Computed values

When a free-standing β-Ga2O3 (001) slab (C2/m phase) with 6 cation layers (hkl for a 12.2 × 3.0 × 5.8 Å cell, 2×1 in-plane cell, +2 H2O per face per 37 Å²) is calculated with LDA on r2SCAN+rVV10 geometries (remark: not checked against measurements; sensitive to the arrangement of H), the unsigned vacuum potential jump ΔV_vac between opposite faces is 0.00 eV.
We ran scalar-relativistic r2SCAN on an isolated pair of neutral C and Mg atoms (lowest electronic state found) and found that its energy separation of the two lowest-lying electronic configurations found at an internuclear distance of 0.8 Å is 0.10 eV, its energy separation of the two lowest-lying electronic configurations found at an internuclear distance of 0.9 Å is 0.23 eV, its energy separation of the two lowest-lying electronic configurations found at an internuclear distance of 1 Å is 0.13 eV, its energy separation of the two lowest-lying electronic configurations found at an internuclear distance of 1.1 Å is 0.13 eV, its energy separation of the two lowest-lying electronic configurations found at an internuclear distance of 1.2 Å is 0.53 eV and its energy separation of the two lowest-lying electronic configurations found at an internuclear distance of 1.3 Å is 0.26 eV.
When gaseous Mo(CO)2⁻ (doublet, anion of: dicarbonylmolybdenum) is calculated with ωB97X-D3(BJ), the Hirshfeld charge on Mo is -0.10 e, the Hirshfeld fragment charge of each CO ligand is -0.45 e, the Hirshfeld spin on Mo is 1.07 and the Hirshfeld spin population ρ_s of each carbonyl is -0.03.
When Ir single atom on defective free-standing 1H-WSe2 monolayer with one missing W atom is calculated with HSE06+rVV10 on r2SCAN+rVV10 geometries (remark: the same calculation in r2SCAN+rVV10 missed its lab check), the binding energy at the global-minimum site with respect to the free atom, positive if bound is 10.34 eV, the energy at the penetration transition state, referenced to the free atom is -5.23 eV, the energy at the most stable site relative to an adatom on the pristine sheet is -7.84 eV and the relative energy of the pass-through transition state (zero: adatom on pristine sheet) is -2.73 eV.
We ran DFT (LDA) on α-PbO2-like TiO2 with Zr occupying 3 of the Ti sites in 8 formula units (single SQS, relaxed to zero stress) (remark: the same calculation in r2SCAN+rVV10 missed its lab check; these methods wrongly put other TiO2 phases below rutile; the α-PbO2-type cell's phonons weren't tested) and found that its relative energy (rutile = 0) is -57.3 meV per formula unit.
When the gas-phase dissociation Mo(NtBu)F2⁺ → Mo(NtBu)F⁺ + F is calculated with ωB97M-V//ωB97X-D3(BJ) (remark: not checked against measurements), the E_diss at 0 K is 4.90 eV.
When a vacancy of Ni in amorphous Zr61Ni39 (mean over sites) is calculated with RPBE on r2SCAN geometries (remark: not checked against measurements; a learned potential made the glass; only 2 sites gave a value; sites were chosen for an easy hop of the host's atom), the vacancy formation energy relative to bulk Ni is 1.52 eV.
When the second transition state in the aqueous cleavage of the Ge-O bond of Ge(OH)3-OSiH3 (a cluster model of SiGe's oxide) by NH3 (3 further explicit waters, etchant at 1 mol/L, associative path; at this point: Ge-O forms) is calculated with B3LYP-D4/C-PCM, the Ge(central)–O(leaving) bond length is 1.818 angstrom, the imaginary frequency (absolute value) is 72 1/cm, the forming Ge–O bond distance is 2.780 angstrom and the entering group–reaction centre–leaving group angle is 170 °.
When hydrolytic cleavage of the germanium–silicon bond of the SiGe model compound GeH2(SiH3)-SiH3 by H3O⁺ in aqueous acid (3 additional explicit water molecules, 1 M etchant, direct pathway without adduct formation) is calculated with LC-ωPBE-D3(BJ)/SMD//B3LYP-D4 (remark: this method missed its lab check; the change with temperature is unreliable; ωB97M-V's barriers for Ge and SiGe are far above those from measured etch rates), the log₁₀(k_TST/s⁻¹) per bond (80 °C, [etchant] = 1 M) is -19.8 and the log₁₀(k_TST/s⁻¹) per bond (160 °C, [etchant] = 1 M) is -15.4.
We ran PBE0-D3(BJ)//ωB97X-D3(BJ) on the electron-induced fragmentation of gas-phase GaCl into Cl⁺, a neutral gallium atom and 2 outgoing electrons (remark: not checked against measurements) and found that its 0 K thermochemical threshold energy is 17.70 eV.
When the elementary step Si2H6* → SiH3SiH2* + H* over the silicon-terminated (021) facet of C49-phase TiSi2 (axis convention a < c < b) is calculated with harmonic transition-state theory on RPBE//rev-vdW-DF2, the log10 of the reverse rate constant in s⁻¹ at 300 °C, per site at unit coverages is 5.5 and the log10 of the probability of reaction per surface impingement from the gas at 300 °C is -7.6.
We ran ωB97M-V//ωB97X-D3(BJ) on gaseous Mo(NtBu)H (name: (tert-butylimido)hydridomolybdenum) (remark: not checked against measurements) and found that its vertical IE is 7.42 eV, its first adiabatic ionization energy is 6.51 eV and its E(neutral) − E(anion) with both at the neutral equilibrium geometry is 0.83 eV.
We ran r2SCAN+rVV10 on o-ZrO2 (Pca2₁, polar) ((111) film, +2% epitaxial strain) and found that its average Z*_Born(Zr) is 5.37 e and its average Z*_Born(O) is -2.69 e.
When an O atom (bonded to 3 In; 3.98 Å from the defect) at an O vacancy (charge 0; the missing O was bonded to 3 In and 1 Ga; nearest metals Ga at 1.8 Å, In at 2.0 Å, In at 2.4 Å, In at 2.5 Å and Ga at 3.5 Å) in In-Ga-Zn oxide (amorphous, 2:1:2 metal atomic ratio) is calculated with DFT (r2SCAN) (remark: not checked against measurements; a learned potential made the glass; with the core hole its sign may differ), the O 1s binding energy shift in the initial-state approximation, relative to the O mean in the pristine film is -0.06 eV and the defect-induced initial-state shift in the O 1s binding energy of the same atom is 0.01 eV.
We ran ωB97M(2)//PBE0-D3(BJ) on the gas-phase reaction Ga(Me-amd)3 + H2O → Ga(OH)(Me-amd)2 + HMe-amd (Me-amd: N,N'-dimethylacetamidinato) (remark: not checked against measurements) and found that its reaction enthalpy at 298 K is 2.4 kJ mol⁻¹.
When atomic O adsorbed on Si-terminated CoSi2(111) is calculated with RPBE//rev-vdW-DF2 (remark: the same calculation in rev-vdW-DF2 missed its lab check), the E_f (vs. H2O(g), H2(g)) is 0.19 eV.